We ran PET-OMAD-S (machine-learned potential) on the neutral Pd vacancy in Ba2Pd6SnP in R-3m (30-atom simulation cell, with respect to the elemental phases) and found that its E_f is 1.10 eV.
We ran PBEsol on a neutral Mg-on-Au antisite defect (site 4 of 5) in MgPd3Au12 in P4/mmm (32-atom simulation cell, with respect to the elemental phases) and found that its E_f is -1.21 eV.
When the neutral N vacancy (site 3 of 4) in ordered Hf0.75Zr0.25N in R3m (32-atom simulation cell, with respect to the elemental phases) is calculated with PBEsol, the E_f is 3.94 eV.
We ran LDA on the neutral Al vacancy (4-fold site) in Sr2Pt4CuAl3 in P-4m2 (30-atom simulation cell, with respect to the elemental phases) (remark: doubtful: it includes the strain energy of another functional's geometry) and found that its E_f is 2.29 eV.
When the neutral Se vacancy (site 2 of 3) in Mg2Zn4Se3Te3 in Cm (36-atom simulation cell, with respect to the elemental phases) is calculated with r2SCAN, the E_f is 3.91 eV.
When a neutral Ta vacancy (next to 8 Ir and 4 Ta) in Ta3Ir5 in Cmmm (32-atom cell, Ir-rich) is calculated with PBEsol, the E_f is 1.18 eV.
When the neutral N vacancy in InAl2NAs2 in I-4m2 (30-atom simulation cell, with respect to the elemental phases) is calculated with MACE-MPA-0 (machine-learned potential) (remark: doubtful: it relaxed to a cell whose proportions differ from the given one's by over 8%), the E_f is 2.56 eV.
We ran PET-MAD-S 1.6 (machine-learned potential) on a neutral Ga vacancy (5-fold site) in Ca3Pt2Ga9 in C2/m (28-atom cell, from the pure elements) and found that its E_f is 1.04 eV.
When a neutral Rh-on-Au antisite defect (4-fold site) in Ca2RhAu3Ga4 in P-4m2 (30-atom simulation cell, with respect to the elemental phases) is calculated with PBEsol, the E_f is -0.63 eV.
We ran HSE06 on the neutral As vacancy (next to 4 Ga) in Ga5AlAs2Sb4 in Cm (36-atom simulation cell, with respect to the elemental phases) (remark: doubtful: it includes the strain energy of another functional's geometry) and found that its E_f is 3.54 eV.
When a neutral Co vacancy in Sc4RuCo in I422 (24-atom cell, from the pure elements) is calculated with SevenNet-0 (machine-learned potential), the E_f is 0.82 eV.
When a neutral H interstitial in InGa2As2Sb in Cm (36-atom cell, from the pure elements) is calculated with PBEsol, the E_f is 1.38 eV.
We ran rSCAN on a neutral Li interstitial in CdO in Fm-3m (32-atom cell, O-rich) (remark: doubtful: it includes the strain energy of another functional's geometry) and found that its E_f is -0.12 eV.
When the neutral Fe vacancy in Fe2Al3 in I4/mmm (25-atom host supercell, Fe-rich regime) is calculated with MACE-MPA-0 (machine-learned potential), the E_f is 0.74 eV.
We ran PBEsol on a neutral Li-on-Hg antisite defect in Li2HgBr4 in I-42m (35-atom simulation cell, with respect to the elemental phases) and found that its E_f is -0.58 eV.
We ran rVV10 on a neutral S vacancy (site 7 of 8) in SnNb2MoS8 in P3m1 (36-atom cell, from the pure elements) and found that its E_f is 3.07 eV.
We ran rev-vdW-DF2 on a neutral Ir-on-Ge antisite defect in half-Heusler NbIrGe in F-43m (48-atom simulation cell, with respect to the elemental phases) (remark: doubtful: it includes the strain energy of another functional's geometry) and found that its E_f is 3.57 eV.
We ran optB88-vdW on the neutral Ca vacancy in Ca2ZnSn in P4/mmm (32-atom simulation cell, with respect to the elemental phases) (remark: doubtful: it includes the strain energy of another functional's geometry) and found that its E_f is 2.13 eV.
We ran r2SCAN on a neutral Zn-on-Fe antisite defect in ScFeZn4 in F-43m (24-atom simulation cell, with respect to the elemental phases) (remark: doubtful) and found that its E_f is 0.12 eV.
We ran r2SCAN on the neutral Hf vacancy in L21 HfCo2Ga (32-atom simulation cell, with respect to the elemental phases) and found that its E_f is 4.71 eV.
We ran r2SCAN on the neutral Ta vacancy (site 2 of 2) in CrTiTaC3 in Cm (24-atom simulation cell, with respect to the elemental phases) (remark: doubtful) and found that its E_f is 6.78 eV.
We ran r2SCAN on the neutral Zr vacancy in Hf2Zr2N3 in P-1 (28-atom simulation cell, with respect to the elemental phases) and found that its E_f is 3.01 eV.
When the neutral Ir vacancy in WMoIrRh in Pmmm (32-atom simulation cell, with respect to the elemental phases) is calculated with r2SCAN, the E_f is 4.06 eV.
We ran PET-OMAD-S (machine-learned potential) on a neutral Zn vacancy in Sc4Ir2PdZn in R-3m (32-atom cell, from the pure elements) and found that its E_f is 0.69 eV.